At the DD-PBE0 level, hydrogen interstitial defect in amorphous In-Ga-Zn oxide of metal composition In:Ga:Zn = 1:2:1 (171-atom supercell, sample 4, EF at the CBM, referenced to ½H2) (remark: a learned potential made the glass; the activation energy is too high, to judge by measurements) shows a lowest formation energy plus long-range migration barrier (charge +1) of 0.81 eV. According to PBE0-D3(BJ)/SMD//B3LYP-D4, aqueous-phase Si–Ge bond scission in the SiGe cluster model SiH2(GeH3)-GeH3 by HF in the presence of HCl (direct mechanism with no adduct intermediate, 3 additional explicit waters, preformed etchant complex at 1 mol/L) (remark: this method missed its lab check; ωB97M-V's barriers for Ge and SiGe are far above those from measured etch rates) has a Gibbs energy barrier at 25 °C (largest rise from the reactants or any minimum reached first) of 119.9 kJ/mol and a log10 of the Eyring rate per bond in s⁻¹ (25 °C, 1 mol/L of preassociated etchant) of -8.2. According to LAK on r²SCAN geometries, an H atom (neighbours Ga at 1.90 Å (which has 5 O); nearest O at 2.36 and 2.55 Å) with the most spin in its sphere at interstitial H (charge 0; as H on metal; nearest metals Ga at 1.9 Å, Zn at 2.6 Å, Ga at 2.7 Å, Ga at 2.8 Å and In at 2.9 Å) in amorphous phase of In-Ga-Zn-O with 2:1:1 cation stoichiometry (remark: a learned potential made the glass; this form is never the stable one in HSE06) has an isotropic ¹H hyperfine coupling of 1115 MHz, a principal ¹H hyperfine value (smallest in size) of 1110 MHz, a principal ¹H hyperfine value (middle in size) of 1114 MHz and a principal ¹H hyperfine value (largest in size) of 1121 MHz. According to scalar-relativistic LDA, a neutral Si atom interacting with a neutral Hg atom in vacuum (lowest electronic state obtained, classical binary collision, repulsive part of the potential only, energy in the centre-of-mass frame) (remark: not checked against measurements) has a momentum-transfer cross section (at 100 eV) of 4.07 Å², a momentum-transfer cross section (at 300 eV) of 2.55 Å², a momentum-transfer cross section (at 1000 eV) of 1.34 Å² and a momentum-transfer cross section (at 3000 eV) of 0.677 Å². According to r²SCAN-D4//ωB97X-D3(BJ), the gas-phase dissociative electron attachment e⁻ + GaMe2(OCH2CF3) → GaMe(OCH2CF3) + CH3⁻ (remark: not checked against measurements) has a thermochemical threshold energy at 0 K of 3.09 eV. According to ωB97M-V//ωB97X-D3(BJ), the breakup of the free diatomic anion LaBr⁻ into La⁻ and a neutral bromine atom (remark: not checked against measurements; includes a large, rough spin-orbit shift; an atom's spin-orbit lowering may be too small) has a dissociation energy at 0 K of 5.10 eV. At the r²SCAN+rVV10 level, one Ar atom in amorphous AlN (at one cell's lowest site, centred 1.45 Å from the nearest atom of the undisturbed glass, closest contact Ar to Al 2.47 Å) (remark: not checked against measurements; a learned potential made the glass; bonds of the glass change; counted from a lower form of the glass) shows a solution energy (from the free gas, negative if bound) of 2.74 eV and a zero-point correction to the solution energy of 0.04 eV. At the HISS level, interstitial H near the interface of amorphous HfO2 on amorphous InGaZn4O7 (1.1 Å into the amorphous HfO2 from interface 1, bonded to 1 O at charge +1, bonded to 1 Hf + 1 Zn at charge -1, Fermi level at the VBM of amorphous InGaZn4O7, against H2 molecules) (remark: one site in one model; its depth differs with its charge; not checked against measurements) shows a formation energy (charge -1) of 4.11 eV. At the binary-encounter-Bethe (BEB) theory on Hartree-Fock orbitals with an ωB97M-V threshold level, gaseous WHCl5 (name: pentachlorohydridotungsten) (remark: not checked against measurements; Hartree-Fock's electronic state may differ from DFT's) shows a total electron-impact ionization cross section at 100 eV of 18.4 Å², a total electron-impact ionization cross section at 200 eV of 14.5 Å², a total electron-impact ionization cross section at 500 eV of 8.40 Å² and a total electron-impact ionization cross section at 1000 eV of 5.06 Å². According to r²SCAN-D4//ωB97X-D3(BJ), the gas-phase electron-impact dissociative ionization MoSF4 + e⁻ → F⁺ + MoSF3 + 2e⁻ (remark: not checked against measurements) has a thermochemical threshold energy at 0 K of 22.26 eV. According to PBEsol ΔSCF on r²SCAN+rVV10 geometries, an F atom (bonded to C; F-C 1.36 Å; one of 4 alike) of intact adsorbed hexafluorobutadiene on bare Cu(111) (coverage 1.14 per nm²) (remark: its lab check passed, but had no case like this) has a core-level F 1s binding energy (from the Fermi level, calibrated to one measured line) of 685.86 eV. According to rev-vdW-DF2//r²SCAN+rVV10, the etch step (*Si)3SiH + Cl2(g) → (*Si)3SiCl + HCl(g) (Cl2 replacing H) on Si(111) with every top Si atom bearing a single H (1.15 nm² surface cell) (remark: not checked against measurements) has an adsorption energy before reaction (negative if bound) of -0.25 eV, a reaction energy (from the separated reactants to the separated products) of -2.61 eV, a reaction energy (from the separated reactants to the adsorbed products, before desorption) of -2.71 eV and a desorption energy of the gaseous product of 0.10 eV. According to HSE06-D3(BJ)//r²SCAN+rVV10, the reaction O-H* + butanal → O-(butanal·H)* on β-Si3N4(0001) surface with OH and NH densities of 6.0 and 6.0 nm⁻², respectively (1.50 nm² supercell) (remark: r2SCAN+rVV10 missed its lab check on barriers; an unconfirmed saddle; the slab has a lower form) has an activation barrier (from the adsorbed state) of 0.77 eV and a transition-state energy (relative to the separated reactants) of 0.03 eV. At the ωB97M-V//ωB97X-D3(BJ) level, gaseous [TaF5]2 (name: tantalum pentafluoride dimer) (remark: not checked against measurements; probably too low, as the hole spreads too widely) shows a vertical ionization energy of 15.03 eV. According to rev-vdW-DF2, solid C9H27ClSi4 (SMILES C[Si](C)(C)[Si](Cl)([Si](C)(C)C)[Si](C)(C)C) (molecular crystal, space group Pa-3, 8 formula units per primitive cell) (remark: this method missed its lab check on differences between like compounds; this functional's sublimation energies depend on the pseudopotentials) has a static sublimation energy (no vibrations) of 99.1 kJ/mol, a sublimation enthalpy at 298 K (estimated as the static energy minus 2RT) of 94.1 kJ/mol, an energy to separate the crystal into unrelaxed molecules of 104.6 kJ/mol and an energy change of a free molecule on relaxing from its shape in the crystal of -5.5 kJ/mol. At the rev-vdW-DF2 level, the reaction Ru(tmm)(CO)3* + O* → Ru(CO)3* + CH2C(CH2)CH2O* on Ru(0001) (tmm: trimethylenemethane) (remark: this method puts whole depositions too far uphill) shows a reaction energy (each species adsorbed separately) of 0.05 eV.